Computed values

Formula	Case	Method	Remark	Transition level above valence band of GaN (+1/0) [eV]
Si dangling bond with N_3 back-bonding and an added H, near the Si3N4-on-GaN(1-100) interface	4.5 Å into the amorphous Si3N4 from interface 1	HSE06	one site in one model; the glass itself may hold the carrier; a lower structure may be missing; this method missed its lab check	0.93